Simulation summary

| crystal | case | method | remark | result |
|---|---|---|---|---|
| a-InGaZnO4 model prepared by cooling at 3 K/ps | Ga atom (neighbours O at 1.81, 1.82 and 1.86 Å; H at 1.61 Å; nearest metal Zn at 2.98 Å; 1.61 Å from the defect) at an O vacancy holding one H (charge +1; as H on metal; the missing O was bonded to 2 Ga and 1 Zn; nearest metals Ga at 1.7 Å, Zn at 1.8 Å, Ga at 2.1 Å, Zn at 3.6 Å and In at 3.6 Å) | LAK ΔSCF on r2SCAN geometries | not checked against measurements; a learned potential made the glass; includes a lasting rearrangement of the glass; without the cell's charged background, about 0.2 eV higher per unit of positive charge | core-electron binding energy shift ΔCEBE of Ga 2p from the Ga mean in the defect-free film -0.07 eV |
| In-Ga-O in the amorphous phase (In:Ga at. ratio 3:1) | Ga atom (with a share of the trapped electrons; neighbours O at 1.83, 1.91 and 1.93 Å; nearest metal In at 2.75 Å; 2.83 Å from the defect) at interstitial H (charge -1; as a hydroxyl; nearest metals In at 2.6 Å, Ga at 2.8 Å, Ga at 2.8 Å, In at 2.9 Å and Ga at 3.0 Å) | r2SCAN ΔSCF | not checked against measurements; a learned potential made the glass; it may ionize in a larger cell; metals trap two of the electrons, and in HSE06 such forms are almost never as stable as charge +1; without the cell's charged background, about 0.2 eV higher per unit of positive charge | core-electron binding energy shift ΔCEBE of Ga 2p from the Ga mean in the defect-free film -0.60 eV |
| amorphous 2:1:1 indium-gallium-zinc oxide | Ga atom (neighbours O at 1.79, 1.85, 1.86 and 1.99 Å; nearest metal Zn at 2.88 Å; 2.07 Å from the defect) at an O vacancy (charge +2; the missing O was bonded to 1 In, 1 Ga and 1 Zn; nearest metals Ga at 2.1 Å, Zn at 2.1 Å, In at 2.3 Å, In at 3.7 Å and In at 3.8 Å) | LAK ΔSCF on r2SCAN geometries | not checked against measurements; a learned potential made the glass; without the cell's charged background, about 0.2 eV higher per unit of positive charge | core-electron binding energy shift ΔCEBE of Ga 2p from the Ga mean in the defect-free film 0.75 eV |
| alpha-Al2O3 | Ga replacing Al neighboring a H interstitial, charge +1, atom: Ga with 6 O at 1.86 to 2.28 Å, part of the defect | r2SCAN ΔSCF | such values missed their lab check, which had only other elements | Ga 2p BE shift referenced to the gallium-on-aluminum defect with charge 0 0.70 eV; Ga 2p BE shift due to initial-state effects, relative to the Ga-on-Al defect at q = 0 0.71 eV; final-state relaxation contribution to the Ga 2p BE shift (reference: Ga on the Al sublattice at charge 0) -0.01 eV |